First-principles data

an extra Ni atom in hydrogenated amorphous silicon carbonitride (SiCN:H) with 39% H, charge +3, mean over cells' lowest sites / r2SCAN (remark: the glass is a bond-switching model; charge or spin leaves the guest in some cells) / Bader effective charge of Ni, positive for electron loss 0.88 e / net spin magnetization 1 μ_B
Ir_2 cluster on the clean RuAl(110) surface, best structure from the search, no reaction with the substrate / r2SCAN+rVV10 (remark: this method missed its lab check; the program warned about an electronic state; the slab's magnetism may be an artefact) / energy released per atom when isolated adatoms aggregate into the cluster (positive if exothermic) 0.42 eV / reaction energy for cluster(N) → cluster(N−1) + isolated adatom, all adsorbed 0.84 eV / formation energy per metal atom (reference: bulk metal) 1.10 eV / E_bind per atom, free-atom reference (positive = stable) 6.48 eV
AlN, C replacing N neighboring interstitial H, charge 0, Cs symmetry, atom: the defect's C, with 1 H and 4 Al as neighbours / r2SCAN / largest eigenvalue of the on-site force-constant matrix (all other atoms held fixed) 50.1 eV/Å² / on-site force constant along the intermediate principal axis (all other atoms fixed) 19.0 eV/Å² / self-force constant along the softest principal axis with the rest of the lattice frozen 17.1 eV/Å²
anatase TiO2 supercell of 8 formula units containing 1 substitutional Mg (Ti site) and 1 interstitial Mg, lowest-energy configuration found, zero stress, space group P1 / r2SCAN+rVV10 (remark: not checked against measurements) / average bond length at the Ti sites 1.945 angstrom / minimum first-shell bond length R_min of Ti 1.784 angstrom / CN_eff(Ti) 5.7 / maximum displacement of titanium atoms from their ideal sites 0.22 angstrom / average bond length at the Mg sites 2.007 angstrom / minimum first-shell bond length R_min of Mg 1.945 angstrom